Calculated properties

r2SCAN+rVV10 run on bilayer of α-In2Se3-type Al2Se3 (fourfold side down) sliding from AbBcA BcCaB to AbBcA CaAbC stacking, sites lettered from the bottom, anions in capitals finished: lattice constant set equal to that of the freestanding monolayer = 3.748 Å
r2SCAN+rVV10//rev-vdW-DF2 run on the reaction Si2H6* → 2 SiH3* on Ni-terminated δ-Ni2Si(100) (axes b < a < c) precovered with 5.7 CO per nm², 1.05 nm² cell (remark: not checked against measurements; an adsorbate has partly split; it may split as it lands; the layer rearranges into a higher form than its reference, and a lower one may exist) finished: energy of reaction with all species adsorbed separately = -1.00 eV
r2SCAN+rVV10 run on bare CoSi2(111), ending in a Si-Co-Si trilayer, surface Co atom (bonded to 7 Si, and to Ru of the adsorbate; 0.7 Å below the adsorbate-free surface's top heavy atom) beside intact adsorbed RuO4, coverage 0.91 per nm² (remark: partly dissociated, with a bond stretched by over 18%; may be in another magnetic state; at best metastable, as a reacted form is lower; a bond of the surface opens) finished: smallest bonded Co–Si distance = 2.24 Å, longest Co–Si bond = 2.40 Å, substrate–adsorbate bond distance d(Co–Ru) = 2.41 Å
DFT (r2SCAN) run on tetragonal Al1 Ti1 (No. 123), L10 structure, under a constant hydrostatic tension of 2 GPa, in tension along [001], other stresses relaxed, stress and strain counted from the hydrostatic state (remark: past the first instability in r2SCAN) finished: ΔV/V_0 at 20% tensile strain = 10.1 %, ΔV/V_0 at 22.5% tensile strain = 11.8 %, ΔV/V_0 at 25% tensile strain = 13.7 %, ΔV/V_0 at 27.5% tensile strain = 15.6 %, ΔV/V_0 at 30% tensile strain = 17.5 %, ΔV/V_0 at 32.5% tensile strain = 19.5 %
finite-field PBEsol run on H-covered Si(001)-2×1, those unreacted Si-H bonds that were held in place (13 per cell) around the step H* + H* → H2(g) (at neighbouring atoms of two dimers in one row (Si-H and Sn-H)), 2.4 nm² cell (remark: not checked against measurements; the product may have lower forms; each bond is taken as a local mode) finished: total IR int. of their str. modes (after step, out-of-plane E-field) = 160 km/mol
r2SCAN+rVV10 run on glassy TeO2, reaction Te-O + HF → Te-F + H-O of one molecule with one Te-O bond, at one 2.13 Å bond picked as typical, with the attacked Te bonded to 4 O, and the leaving O to 2 Te at an angle of 132° to the bond, before the molecule comes (remark: a learned potential made the glass) finished: partial charge of the attacked tellurium from Bader analysis = 2.35 e, AIM charge on the departing oxygen atom = -1.17 e
harmonic transition-state theory on optB88-vdW//rev-vdW-DF2 run on reaction MoH2Cp2* → MoH2(cyclo[CCHCHCHCH])(Cp)* + H* on Si-terminated tetragonal MoSi2(112) precovered with 3.6 N(CH3)2 per nm², 1.65 nm² cell (remark: the same calculation in rev-vdW-DF2 missed its lab check on clean surfaces' barriers; may be too fast, as any rise to the separated fragments isn't counted) finished: 200 °C forward rate constant, log10(k/s⁻¹) = -4.1, 300 °C forward rate constant, log10(k/s⁻¹) = -1.4, 400 °C forward rate constant, log10(k/s⁻¹) = 0.6, log10 of the reactive sticking coefficient at 300 °C, neglecting site blocking by the layer = -13.7
r2SCAN ΔSCF on r2SCAN+rVV10 geometries run on TiN(111), with a full layer of NH in the places of the next N, N atom (in NH3, which has no bond to the surface; bonded to 3 H; accepting an H bond from N, donating an H bond to N) of reacted NH2 (turned into NH3 (with H from the slab, with no bond to the surface)), coverage 1.08 per nm² (remark: its lab check passed, but had no case like this; an idealized termination; other products may be lower) finished: initial-state component of the N 1s binding energy shift with respect to the substrate line = -0.27 eV